First-principles data

When Y3AgCu2 (P4/mmm, #123) is calculated with MACE-MPA-0 (machine-learned potential), the bulk modulus is 68 GPa.
When PdNi4Cu4 (I4/mmm, #139) is calculated with EAM (force field), the bulk modulus is 130 GPa.